First-principles data

Q: What does G0W0@ωB97X-D3(BJ)//ωB97X-D3(BJ) give for gaseous Te(SMe)2 (name: bis(methanethiolato)tellurium)?
A: The E$_{B}$ of occupied level 1 (numbered from the HOMO, degenerate levels grouped) is 8.2 eV.

Task: estimate the r²SCAN+rVV10 result for SiMe3(NMe2) adsorbed on bare monoclinic ZrO2(001) (coverage 0.93 per nm², intact) (remark: the surface is metastable, as it has a lower form; a bond of the surface opens).
Answer: net charge of the adsorbed species by Bader partitioning 0.06 e and vacuum energy level shift on adsorption -1.02 eV

Task: estimate the rev-vdW-DF2 result for an ordered monolayer of the amine C6H7N (R-NH2 → RNH2*, R = phenyl) on bare tetragonal SrTiO3(001), SrO-ended (4.95 molecules per nm², 3 per cell) (remark: this kind of calculation missed its lab check; such tilts were far too large; protons moved, so the layer isn't quite the equation's product).
Answer: average inclination of the tails to the substrate normal 31.3 degrees

Q: What does HSE06 on r²SCAN geometries give for an O atom (bonded to 3 Ga at 1.84 to 2.00 Å) in amorphous-phase Ga$_{2}$O$_{3}$ (defect-free, melt-quenched sample 7) (remark: such values missed their lab check; a learned potential made the glass)?
A: The nuclear quadrupole coupling constant C_Q of ¹⁷O is 6.22 MHz.

Q: What does DFT (r2SCAN) give for a gallium-on-phosphorus antisite in gallium phosphide (GaP) (total spin moment of 1 μB in the -1 charge state and 0 μB in the -2 charge state) (remark: from an extrapolated curve; such barriers missed their lab check, and real ones can be far lower)?
A: The hole capture barrier E$_{b}$ (classical, CCD, initial charge state q = -2) is 0.96 eV.

Task: estimate the rev-vdW-DF2 result for Co(CH$_{2}$CHCH$_{2}$)(CO)$_{3}$ adsorbed on Si-terminated CoSi$_{2}$(111) with 16.1 × 10¹⁴ atoms/cm² of predeposited Si (surface cell area 1.49 nm²).
Answer: shortest C–Si bond length between adsorbate and surface 1.94 Å, r$_{max}$(Co–C), adsorbate-internal bonds 2.21 Å, r(C–H) within the adsorbate 1.15 Å, longest intra-adsorbate C-C bond length 1.51 Å and r$_{max}$(C–O), adsorbate-internal bonds 1.16 Å

Task: estimate the HISS + transition-state theory with a kT/h prefactor result for three-coordinated Si defect (2 × Si, 1 × O neighbors) near the interface of Si(001) with SiO$_{2}$ (1.2 Å into the Si from interface 1, total charge 0, reaction: Si-Cl + H2O → Si-OH + HCl) (remark: one path at one site in one model; an end point may not be fully relaxed; not checked against measurements).
Answer: common logarithm of the forward rate coefficient in s⁻¹, with zero-point correction, at 125 °C -1.0 and common logarithm of the forward rate coefficient in s⁻¹, with zero-point correction, at 400 °C 4.9

Task: estimate the LDA on r²SCAN+rVV10 geometries result for a shorted ferroelectric capacitor of (001)-oriented Hf$_{0.5}$Zr$_{0.5}$O$_{2}$ (space group Pca2_1) with NiO$_{2}$-terminated LaNiO$_{3}$(001) electrodes (8 cation planes thick, ordered alloy, cubic perovskite LaNiO3 strained to fit the film, abrupt single-domain model, polarization counted from cubic fluorite) (remark: the same calculation in r2SCAN+rVV10 missed its lab check; the electrode is strained by up to 6.2%; an electrode reconstructed; a band edge is near the Fermi level in r2SCAN+rVV10, so carriers may spill into the film; includes any change in the interface's bonding).
Answer: n-type Schottky barrier for P away from the electrode relative to P toward it 0.00 eV

Q: What does PBEsol on r²SCAN geometries give for vacancy-mediated sodium diffusion in titanium carbide (TiC) (Fm$\bar{3}$m, no. 225) (Ti-site substitutional–vacancy pair, vacancy also on the Ti site) (remark: not checked against measurements; a lower path may be missing; activation energies built on it missed their lab check)?
A: The migration barrier in all three dimensions is 4.84 eV and the E$_{saddle}$,max (solute hops) − E$_{min}$ (solute–vacancy pair) is 4.84 eV.

Task: estimate the LAK on r²SCAN geometries result for MgZnO$_{2}$ in space group Pmc2₁ with 1.56% Cl substitution on the O sublattice, 6.6×10²⁰ cm⁻³ (ordered alloy, periodic array of neutral dopants, site beside 2 Mg and 2 Zn, at the undoped r2SCAN lattice, site symmetry m, no spin-orbit coupling) (remark: the same calculation in HSE06 missed its lab check; another form is close in energy, and other methods may prefer it).
Answer: rigid-band blue shift of the absorption edge of the undoped host at the same electron density 0.746 eV, electron optical mass (pristine host, rigid-band model, same carrier concentration) 0.441 m_0 and unscreened plasma energy of the undoped host in the rigid-band approximation at the same electron concentration 1.44 eV

Q: What does rev-vdW-DF2 give for solid Zn4(C5H9O)4(Et)4 (C5H9O has SMILES [O-]CC1CCC1) (molecular crystal, space group I41/a, Z = 2 in the primitive cell) (remark: this method missed its lab check on differences between like compounds; melting and decomposition are ignored; this method overstates metal-organics' vapor pressures, on average over tenfold; this functional's sublimation energies depend on the pseudopotentials)?
A: The vapour pressure at 25 °C expressed as log₁₀(p/Pa) is -9.0, the vapour pressure at 175 °C expressed as log₁₀(p/Pa) is -0.1, the vapour pressure at 225 °C expressed as log₁₀(p/Pa) is 1.9, the vapour pressure at 275 °C expressed as log₁₀(p/Pa) is 3.6 and the T$_{sub}$ at a vapor pressure of 1 Torr is 505 K.

Task: estimate the PBEsol ΔSCF on r²SCAN+rVV10 geometries result for a C atom (bonded to 3 H and Ga; C-Ga 1.99 Å) of intact adsorbed GaMe3 on β-Si3N4(10-10) with 4.5 NH2 and 4.5 NH per nm² (coverage 0.76 per nm²) (remark: not checked against measurements).
Answer: ΔE$_{B}$(C 1s) relative to gas-phase TMGa (C bound to 3 H and Ga) -2.04 eV

Task: estimate the DFT-PBEsol result for randomly distributed substitutional V on Ni sites in nickel silicide (NiSi) (Pnma, no. 62) (starting from ferromagnetic order, with defects on 6% of nickel positions, or 3.1 out of 100 sites in the crystal).
Answer: electronic density of states at the Fermi energy, N(E$_{F}$) 0.34 states/(eV atom)

Q: What does harmonic transition-state theory on optB88-vdW//rev-vdW-DF2 give for *MoF$_{5}$ + *H → *MoF$_{4}$ + *HF over Mo/N-terminated β-phase Mo$_{2}$N(001) (remark: the same calculation in rev-vdW-DF2 missed its lab check on barriers; the path's real top is probably higher; only an estimate, as no saddle converged)?
A: The log10 of the forward rate constant in s⁻¹ at 200 °C, per site at unit coverages is -3.9, the log10 of the forward rate constant in s⁻¹ at 300 °C, per site at unit coverages is -0.8 and the log10 of the forward rate constant in s⁻¹ at 400 °C, per site at unit coverages is 1.4.

Task: estimate the r²SCAN+rVV10 result for a free-standing (011) film of 8 cation layers cut from polar orthorhombic (Pca21) Hf0.5Zr0.5O2 (polar axis c, Hf and Zr in alternate planes, with 2 × (O replaced by 2 F) on each face per 37 Å² cell) (remark: not checked against measurements; includes the effect of the field from its faces' net charge; the bare film is only metastable).
Answer: ΔE per O → 2 F exchange vs. the bare slab (HF in, H$_{2}$O out, negative if favorable) -2.514 eV

Q: What does rev-vdW-DF2 give for the band of the bend of CH bonded to two C and Hf (mixed with the C-C stretch of CH bonded to two C and Hf; the highest in wavenumber of 5 such; 2 modes per cell) at the reacting site before the step O-Hf(C5H5)(OH)2* + H2O → O-Hf(OH)3* + CpH (earlier: HfCp(NMe2)3 binds at O-H and loses NMe2 as HNMe2, then H2O replaces the grafted group's NMe2 with OH, releasing HNMe2 (twice)) on α-cristobalite SiO2(101) with 4.9 single silanols per nm² (1.6 nm² cell) (remark: such values missed their lab check in r2SCAN+rVV10)?
A: The intensity-weighted centroid of the harmonic frequencies is 1426 cm-1.

Task: estimate the hybrid DFT (HSE06) result for chlorine at the carbon position complexed with the fluorine interstitial in 4H-SiC (4H polytype, charge +1, spin 1/2, on the hexagonal site of C, about C1 symmetry, nucleus: Si with 4 C at 1.87 to 1.91 Å, 3.13 Å from the atom with the most spin) (remark: the isotropic part lacks core polarization).
Answer: ²⁹Si principal hyperfine coupling constant (smallest in magnitude) -26.7 MHz, ²⁹Si A-tensor principal component of second-largest magnitude -26.9 MHz and largest-magnitude principal component of A(²⁹Si) -32.7 MHz

Q: What does hybrid DFT (HSE06) give for an N vacancy with added O near the interface of SiO2 on Si3N4 (model 2) (at a depth of 0.0 Å in amorphous Si$_{3}$N$_{4}$ from interface 1) (remark: one site in one model)?
A: The total spin magnetic moment (q = +1) is 0.00 Bohr magnetons, the O–Si bond length, the shortest bond of the O atom, in charge state +1 is 1.712 Å and the IAO-based partial atomic charge on O at total charge +1 is -0.86 e.

Q: What does PBEsol on r²SCAN geometries give for Ru substituting for Zr at the I2 intrinsic stacking fault on (0001) in Zr (P6$_{3}$/mmc, no. 194) (remark: not checked against measurements; a lower structure may be missing)?
A: The segregation energy at the site closest to the fault plane (negative = bound) is 0.035 eV and the minimum segregation energy among sites near the fault, negative if attractive is -0.144 eV.

Task: estimate the BEEF-vdW on rev-vdW-DF2 geometries result for an ordered monolayer of the thiol C6HF5S (R-SH → RS* + ½ H2, R = pentafluorophenyl) on clean molybdenum (110) surface (packing density 4.09 molecules/nm², 2 per supercell) (remark: not checked against measurements).
Answer: reaction energy per molecule relative to the uncoated surface and gas-phase molecules (negative = favorable) -2.41 eV and φ (uncoated substrate) 4.80 eV

Q: What does hybrid DFT (HSE06) give for interstitial H near the interfaces of HfO$_{2}$ on an interfacial SiO$_{2}$ layer on Si(001) (in a-SiO$_{2}$ at a distance of 1.3 Å from interface 1, where the upper Si(001) surface meets SiO$_{2}$, attached to 1 Si when q = +1 and 1 Si when q = -1) (remark: one site in one model; its rebonding leaves an atom further out short of a bond; not converged with the cell's size; this method missed its lab check; includes rebonding)?
A: The configuration-coordinate difference ΔQ between the +1 and -1 charge states is 18.6 amu^½ Å.

Task: estimate the hybrid DFT (HSE06) result for Al/Mo co-doped tetragonal HfO$_{2}$ (P42/nmc) with 12.5% Al and 6.25% Mo on the cation sites (unstressed, disorder represented by a single Hf$_{26}$Al$_{4}$Mo$_{2}$O$_{64}$ quasirandom cell) (remark: not checked against measurements; the tetragonal cell is distorted, and is tetragonal only on average).
Answer: theoretical band gap (counting any defect levels) 3.65 eV

Task: estimate the LAK on r²SCAN geometries result for an O atom (bonded to 2 In and 2 Zn; 3.00 Å from the defect) at an O vacancy (charge +2; the missing O was bonded to 1 In and 3 Zn; nearest metals Zn at 2.1 Å, Zn at 2.3 Å, In at 2.6 Å, Zn at 2.9 Å and Zn at 2.9 Å) in a-In-Zn-O (cation ratio In:Zn = 1:2) (remark: such values missed their lab check; a learned potential made the glass; the sign means little, as η is near 1).
Answer: nuclear quadrupole coupling constant C_Q of ¹⁷O 2.46 MHz

Q: What does transition-state theory on r²SCAN+rVV10 with PBEsol's prefactor give for a single Pd adatom at an A step (with a square microfacet) of Ru(0001) (remark: this method missed its lab check on barriers; the slab's magnetism may be an artefact)?
A: The Γ$_{hop}$ per path on the terrace at 25 °C is 1e+09 s⁻¹, the Γ$_{hop}$ per path on the terrace at 100 °C is 4.6e+09 s⁻¹, the Γ$_{hop}$ per path on the terrace at 250 °C is 2.7e+10 s⁻¹ and the Γ$_{hop}$ per path on the terrace at 400 °C is 7e+10 s⁻¹.